First-principles data

## TlAuBr4 [C2/c], (111) surface
the study of adsorption in HSE06+D4 (starting from r²SCAN+rVV10's structures) results
CO adsorption energy (HSE06+D4): -0.21 eV

## CdZnS2 [P-4m2], (112) surface
the study of adsorption in HSE06+D4 (starting from r²SCAN+rVV10's structures) results
CO adsorption energy (HSE06+D4): -0.38 eV

## Bi2Ge2Se5 [P-3m1], (0001) surface
the study of adsorption in HSE06+D4 (starting from r²SCAN's structures) results
CO adsorption energy (HSE06+D4): -0.13 eV

## AlCu2GaTe4 [I-4], (100) facet
the study of adsorption in HSE06+D4 (starting from r²SCAN's structures) results
CO adsorption energy (HSE06+D4): -1.06 eV

## scheelite thorium orthogermanate, (001) facet
the study of adsorption in HSE06+D4 (starting from r²SCAN's structures) results
CO adsorption energy (HSE06+D4): -0.47 eV

## Mo3NaSe3 [P63/m], (10-10) facet
the study of adsorption in HSE06+D4 (starting from r²SCAN+rVV10's structures) results
CO adsorption energy (HSE06+D4): -0.48 eV

## RbYTe2 [P63/mmc], (10-10) surface
the study of adsorption in HSE06+D4 (starting from r²SCAN+rVV10's structures) results
CO adsorption energy (HSE06+D4): -0.62 eV

## ordered Mg0.2Hg0.8Te [I-4m2], (1110) facet
the study of adsorption in HSE06+D4 (starting from r²SCAN+rVV10's structures) results
CO adsorption energy (HSE06+D4): -0.50 eV